First-principles data

We ran r2SCAN+rVV10 on Cd2Ba2O2TeS in P3m1 and found that its in-plane (ab) electron effective mass is 0.24 m0 and its electron effective mass along c is 0.61 m0.
When CrSnO4 in P21/c is calculated with r2SCAN+U, the electron effective mass along a direction 14° from [10−1] is 1.2 m0, the m_e*[010] is 2.7 m0 and the electron effective mass along a direction 14° from [101] is 3.7 m0.
When MnSbO4 in Cmmm is calculated with r2SCAN+U, the electron effective mass along c is 3.0 m0, the a-axis electron effective mass is 25 m0 and the m_e*[010] is 27 m0.
We ran r²SCAN on chromic sulfide (Cr2S3) in P21/m and found that its m_e*[010] is 0.78 m0, its electron effective mass along a direction 18° from [101] is 1.9 m0 and its electron effective mass along a direction 3° from [10−1] is 13 m0.
We ran r²SCAN on TiCr3Na3S8 in R-3m and found that its in-plane (ab) electron effective mass is 1.1 m0 and its electron effective mass along c is 8.3 m0.
We ran r²SCAN on LiBC4O8 in Pnma and found that its a-axis electron effective mass is 4.4 m0, its m_e*[010] is 5.1 m0 and its electron effective mass along c is 28 m0.
We ran r²SCAN on Cs2KLuF6 in I4/m and found that its in-plane (ab) electron effective mass is 0.47 m0 and its electron effective mass along c is 0.49 m0.
When Co2Tl2KF7 in C2 is calculated with r2SCAN+U, the electron effective mass along c is 0.70 m0, the m_e*[010] is 0.79 m0 and the effective electron mass along a* is 42 m0.
We ran r2SCAN+rVV10 on Cs3Ge2Cl9 in P3m1 and found that its in-plane (ab) electron effective mass is 2.3 m0 and its electron effective mass along c is 0.84 m0.
When CuAl2Cr3Se8 in R3m is calculated with r²SCAN, the in-plane (ab) electron effective mass is 0.69 m0 and the electron effective mass along c is 6.4 m0.
We ran r²SCAN on Sm2SiO4Te in P21/c and found that its electron effective mass along c is 1.5 m0, its m_e*[010] is 1.8 m0 and its effective electron mass along a* is 8.6 m0.
When CdS2H2 in P-1 is calculated with r2SCAN+rVV10, the electron effective mass along a direction 13° from [1−1−1] is 0.26 m0, the effective mass of electrons at an angle of 29° to the normal of the (100) plane is 0.28 m0 and the electron effective mass along a direction 21° from [01−1] is 0.42 m0.